Computed values

ωB97M-V without VV10//ωB97X-D3(BJ) run on gaseous PBr2, name: phosphorus dibromide (remark: not checked against measurements) finished: isotropic static electronic polarizability = 10.6 Å3
ωB97M-V without VV10//ωB97X-D3(BJ) run on gaseous MoCl5(NHtBu), name: (tert-butylamido)pentachloromolybdenum (remark: not checked against measurements) finished: isotropic static electronic polarizability = 28.5 Å3
ωB97M-V without VV10//ωB97X-D3(BJ) run on gaseous Si(nPr)(OMe)2, name: dimethoxo(propyl)silicon (remark: not checked against measurements) finished: isotropic static electronic polarizability = 15.5 Å3
ωB97M-V without VV10//ωB97X-D3(BJ) run on gaseous PMe, name: methylphosphorus (remark: not checked against measurements) finished: isotropic static electronic polarizability = 6.17 Å3
ωB97M-V without VV10//ωB97X-D3(BJ) run on gaseous Nb(OEt)3, name: triethoxoniobium (remark: not checked against measurements) finished: isotropic static electronic polarizability = 22.4 Å3
ωB97M-V without VV10//ωB97X-D3(BJ) run on gaseous W(CO)(N2), name: carbonyl(dinitrogen)tungsten (remark: not checked against measurements; a ground state's spin is unsure) finished: isotropic static electronic polarizability = 16.4 Å3
ωB97M-V without VV10//ωB97X-D3(BJ) run on gaseous MoBr2(CO), name: dibromo(carbonyl)molybdenum (remark: not checked against measurements) finished: isotropic static electronic polarizability = 15.4 Å3
ωB97M-V without VV10//ωB97X-D3(BJ) run on gaseous Al(NEtMe)2, name: bis(ethylmethylamido)aluminium (remark: not checked against measurements) finished: isotropic static electronic polarizability = 19.5 Å3
ωB97M-V without VV10//ωB97X-D3(BJ) run on gaseous GaMe2(SMe), name: (methanethiolato)dimethylgallium (remark: not checked against measurements) finished: isotropic static electronic polarizability = 13.5 Å3
ωB97M-V without VV10//ωB97X-D3(BJ) run on gaseous Se(tBu)Cl, name: (tert-butyl)chloroselenium (remark: not checked against measurements) finished: isotropic static electronic polarizability = 14.0 Å3
ωB97M-V without VV10//ωB97X-D3(BJ) run on gaseous Cu(OH), name: hydroxocopper (remark: not checked against measurements) finished: isotropic static electronic polarizability = 4.55 Å3
ωB97M-V without VV10//ωB97X-D3(BJ) run on gaseous Si(vinyl)4, name: tetravinylsilane (remark: not checked against measurements) finished: isotropic static electronic polarizability = 18.6 Å3
ωB97M-V without VV10//ωB97X-D3(BJ) run on gaseous Se(SiH3)2, name: bis(silyl)selenium (remark: not checked against measurements) finished: isotropic static electronic polarizability = 12.6 Å3
ωB97M-V without VV10//ωB97X-D3(BJ) run on gaseous GeF2Br, name: bromodifluorogermyl radical (remark: not checked against measurements) finished: isotropic static electronic polarizability = 7.86 Å3
ωB97M-V without VV10//ωB97X-D3(BJ) run on gaseous CH2=CF, name: 1-fluorovinyl radical (remark: not checked against measurements) finished: isotropic static electronic polarizability = 4.09 Å3
ωB97M-V without VV10//ωB97X-D3(BJ) run on gaseous BBr3(NCMe), name: (acetonitrile)tribromoboron (remark: not checked against measurements) finished: isotropic static electronic polarizability = 16.8 Å3